{"formula": "Sc₄Ni₂C₅", "sg": "Pmm2", "xc": "DFT (r2SCAN)", "mean Bader basin volume (Sc) [Å³]": 9.8, "mean Bader basin volume (Ni) [Å³]": 13.3, "mean Bader basin volume (C) [Å³]": 12.8}
{"formula": "C₁₅H₁₈ClNO₄S", "sg": "P2₁", "xc": "r2SCAN+rVV10", "mean Bader basin volume (C) [Å³]": 8.7, "mean Bader basin volume (H) [Å³]": 6.6, "mean Bader basin volume (O) [Å³]": 16.2, "mean Bader basin volume (N) [Å³]": 10.0, "mean Bader basin volume (S) [Å³]": 26.7, "mean Bader basin volume (Cl) [Å³]": 31.9}
{"formula": "NaAtO2F2", "sg": "Cmcm", "xc": "DFT (r2SCAN)", "mean Bader basin volume (Na) [Å³]": 8.2, "mean Bader basin volume (At) [Å³]": 16.7, "mean Bader basin volume (O) [Å³]": 17.6, "mean Bader basin volume (F) [Å³]": 16.7}
{"formula": "Na₂BiPuO₆", "sg": "R3", "xc": "r2SCAN+U", "mean Bader basin volume (Na) [Å³]": 8.7, "mean Bader basin volume (Bi) [Å³]": 17.3, "mean Bader basin volume (Pu) [Å³]": 13.3, "mean Bader basin volume (O) [Å³]": 15.8}
{"formula": "Ag₂CdGeTe₂Se₂", "sg": "Fmm2", "xc": "r2SCAN+rVV10", "mean Bader basin volume (Ag) [Å³]": 24.2, "mean Bader basin volume (Cd) [Å³]": 23.7, "mean Bader basin volume (Ge) [Å³]": 18.6, "mean Bader basin volume (Te) [Å³]": 38.4, "mean Bader basin volume (Se) [Å³]": 31.2}
{"formula": "Zr₂Co₅B₄", "sg": "Fmmm", "xc": "DFT (r2SCAN)", "mean Bader basin volume (Zr) [Å³]": 12.7, "mean Bader basin volume (Co) [Å³]": 11.1, "mean Bader basin volume (B) [Å³]": 8.4}
{"formula": "CaY₂Ag", "sg": "P4mm", "xc": "DFT (r2SCAN)", "mean Bader basin volume (Ca) [Å³]": 18.1, "mean Bader basin volume (Y) [Å³]": 32.3, "mean Bader basin volume (Ag) [Å³]": 36.5}
{"formula": "EuNi₂As₂", "sg": "I4/mmm", "xc": "DFT (r2SCAN)", "mean Bader basin volume (Eu) [Å³]": 18.4, "mean Bader basin volume (Ni) [Å³]": 12.9, "mean Bader basin volume (As) [Å³]": 19.9}
{"formula": "Ca3Ni4Ge4", "sg": "Immm", "xc": "DFT (r2SCAN)", "mean Bader basin volume (Ca) [Å³]": 13.5, "mean Bader basin volume (Ni) [Å³]": 17.3, "mean Bader basin volume (Ge) [Å³]": 22.2}
{"formula": "CrTiO₃(OH)", "sg": "Pmc2₁", "xc": "r2SCAN+U", "mean Bader basin volume (Cr) [Å³]": 7.6, "mean Bader basin volume (Ti) [Å³]": 7.0, "mean Bader basin volume (O) [Å³]": 12.8, "mean Bader basin volume (H) [Å³]": 1.9}
{"formula": "Co₄Ir₅", "sg": "I4/mmm", "xc": "DFT (r2SCAN)", "mean Bader basin volume (Co) [Å³]": 10.3, "mean Bader basin volume (Ir) [Å³]": 15.1}
{"formula": "Y4CBiSb", "sg": "Cmcm", "xc": "r2SCAN+rVV10", "mean Bader basin volume (Y) [Å³]": 17.4, "mean Bader basin volume (C) [Å³]": 18.0, "mean Bader basin volume (Bi) [Å³]": 47.1, "mean Bader basin volume (Sb) [Å³]": 46.5}
{"formula": "BaRuSn4", "sg": "I4/mcm", "xc": "DFT (r2SCAN)", "mean Bader basin volume (Ba) [Å³]": 31.1, "mean Bader basin volume (Ru) [Å³]": 20.9, "mean Bader basin volume (Sn) [Å³]": 29.9}
{"formula": "silver gallium telluride", "sg": "I4̄2d", "xc": "r2SCAN+rVV10", "mean Bader basin volume (Ag) [Å³]": 25.0, "mean Bader basin volume (Ga) [Å³]": 18.1, "mean Bader basin volume (Te) [Å³]": 38.7}
{"formula": "ScIrAl", "sg": "Pnma", "xc": "DFT (r2SCAN)", "mean Bader basin volume (Sc) [Å³]": 11.1, "mean Bader basin volume (Ir) [Å³]": 32.8, "mean Bader basin volume (Al) [Å³]": 7.6}
{"formula": "Sr4CuGa3", "sg": "Pmm2", "xc": "DFT (r2SCAN)", "mean Bader basin volume (Sr) [Å³]": 23.9, "mean Bader basin volume (Cu) [Å³]": 33.4, "mean Bader basin volume (Ga) [Å³]": 38.3}